Compound & Case & Method & Remark & Result \\
\hline
F on O's site in a stack of monoclinic HfO₂(010) between TiN(001) electrodes with 3.7 more O per nm² & interface 1, m-HfO₂ side, 7.4 Å from the electrode's surface plane, site bonded to 3 Hf, 9.4×10¹³ /cm² & HSE & one site in one model & electrons donated by the defect to the electrode (Bader) 0.61; length of the shortest bond formed by the F atom, with Hf 2.130 Å; QTAIM atomic charge of F -0.82 e \\
Mg_Hf in the Ru(0001)/a-HfO₂/Ru(0001) stack & 2.9 Å from the terminating plane of the electrode at interface 1, local bonding 5 O + 3 Ru, density per area 10.5×10¹³ cm⁻² & HSE & one site in one model; run without spin & electrons donated by the defect to the electrode (Bader) -0.81; QTAIM atomic charge of Mg 1.75 e \\